r²SCAN molecular dynamics run on GaN(0001) with θ(Cl) = 3/4 ML, 1 ML being one per top Ga, recoil ejection of N from the surface, 1.05 nm² slab at 0 K, N launched at 12.44 eV along the outward normal from 2.76 Å below the top atom, 4 bonds to substrate Ga, single run finished: pull-back force on N at 49.71 fs = -0.22 eV/Å, pull-back force on N at 64.56 fs = -0.07 eV/Å, pull-back force on N at 76.51 fs = -0.03 eV/Å, pull-back force on N at 90.89 fs = 0.06 eV/Å